DFT results

According to BEEF-vdW, PtAg8 (I4/mmm) has a DOS within ~0.4 eV of EF of 0.232 states/eV per atom.

At the r²SCAN+rVV10 level, a 2D sheet of CaPb2Br6 (C2/m, no. 12) (thickness 1 layer) shows a heat of formation of -1.6 eV atom⁻¹.

At the r2SCAN meta-GGA level, Au_{Rh} in Zr4RhCu3 (R-3m, no. 166) (substituted fraction x = 1/4) shows a substitution energy of 0.9 eV.

At the DFT-LDA level, Ta_{Zr} in ZrPd2Cu (Pmmn, no. 59) (substituted fraction x = 1/8) shows a DOS within ~0.4 eV of EF of 0.439 states/eV per atom.